Calculated properties

Crystal; Space group; System; Method; Specific surface energy [J m-2]
LaAlO3; C2/c; (010) surface, 9.8 Å film; SevenNet-l3i5 (machine-learned potential); 1.02